Sr11In3Al4 (Fm-3m, cubic), neutral V(Sr) (14-fold site), 36-atom cell, from the pure elements | WC (remark: doubtful: it includes the strain energy of another functional's geometry) | formation energy 1.44 eV
Ga4Te3S, 2D form | HSE06@PBE (remark: doubtful) | ionization energy 5.90 eV
AlIn5N6 (P31m, trigonal), (10-10) slab, 15.8 Å film | DFT-LDA | ionization energy 5.68 eV
ScGe2SbSe5 (P3m1, trigonal), 2D form, 1 layer | DFT-LDA (remark: doubtful) | electron affinity 5.67 eV
TlI (I4/mmm, tetragonal), neutral I(i), under +1% of biaxial strain in the (001) plane, 32-atom cell | GGA-PBE | largest shift of a host atom 0.600 Å
Ga2SeS (P3m1, trigonal), 2D form, 1 layer | DFT-LDA (remark: doubtful) | electron affinity 3.67 eV
NbW4 (I4/mmm, tetragonal), neutral V(W) (next to 8 W), 25-atom cell, W-rich | rev-vdW-DF2 (remark: doubtful: it includes the strain energy of another functional's geometry) | formation energy 4.36 eV
Hf2Se3S (P-3m1, trigonal) | rev-vdW-DF2 | mean electron effective mass 0.43 m_e
Fe (Fm-3m, cubic), (111) slab, 7.9 Å film | WC (remark: doubtful) | surface energy 3.15 J/m2; vs lab value: Fe (phase not stated): mean surface energy 2 J/m² (high temperature, creep of wires)
β-Ag2Se, (100) slab, 6.7 Å film | GGA-PBEsol | mean distance to the nearest neighbour 2.606 Å | distance between the film's outermost nuclei 5.305 Å | shortest distance between two atoms 2.504 Å
Bi3Sb3Se3Te2S4, 2D form | HSE06 hybrid DFT (remark: doubtful: it includes the strain energy of another functional's geometry) | energy of mixing from BiSbSeTe2 and BiSbSeS2 as such sheets 1.660 meV/atom
TiPdGe (P31m, trigonal), neutral V(Ge) (next to 6 Pd and 3 Ti), 27-atom cell | PBE+rVV10L | density of states within about 0.4 eV of the Fermi level 0.675 states/eV per atom
ZrTi3O8 (Cmmm, orthorhombic) | GGA-PBE | volume 11.3 Å³/atom
IrInBi (F-43m, cubic), (110) slab, 4.6 Å film | DFT-LDA | surface energy 0.94 J/m2
AlInGaB3N3P3 (P3, trigonal) | PBE+D3(BJ) | hole mass (harmonic mean over directions) 0.424 m_e
Na4LiF5 (R-3m, rhombohedral), neutral Li(Na) (site 2 of 2), 30-atom cell | HSE06@PBE | computed widest gap near the Fermi level 8.621 eV | computed gap between filled and empty levels 8.621 eV